First-principles data

We ran rVV10 on O8Se3Te in Pm (remark: doubtful: the cell and its end members may not have kept one structure) and found that its E_mix (ref. SeO2 and TeO2, both Pmc21) is 0.688 meV/atom.
When O4SeTe in Pmc21 is calculated with GGA-PBEsol (remark: doubtful: it includes the strain energy of another functional's geometry), the E_mix (ref. SeO2 and TeO2, both Pmc21) is -10.20 meV/atom.
We ran HSE06+D3(BJ) on Te3SeO8 in Pm (remark: doubtful: the cell and its end members may not have kept one structure) and found that its E_mix (ref. SeO2 and TeO2, both Pmc21) is 0.912 meV/atom.